First-principles data

| formula | system | functional | remark | log10 of the rate constant of crossing the barrier in s⁻¹ (from the adsorbed state, 300 °C) | log10 of the rate constant of crossing the barrier in s⁻¹ (from the adsorbed state, 400 °C) |
|---|---|---|---|---|---|
| hydroxylated α-cristobalite SiO2(101) (single silanols, 4.9 OH/nm²) | reaction O-GeH3* + NH3 → O-GeH2(NH2)* + H2 (co-reactant's ligand exchange; following O-H* + Ge2H6 → O-GeH3* + GeH4; the grafted Ge is bonded to one O of the surface; GeH3 = germyl), 1.63 nm² surface cell | transition-state theory on r²SCAN+rVV10 | this method missed its lab check on barriers | -3.7 | -1.7 |
| Ge(100)-(2×1), with one H on each dimer atom | reaction Ge-H* + WF6 → Ge-F* + WHF5 (ligand's swap with surface hydrogen), 1.28 nm² cell | transition-state theory on rev-vdW-DF2//r²SCAN+rVV10 | not checked against measurements; a higher saddle may lie on the way; the products lie above the transition state | 2.9 | 4.2 |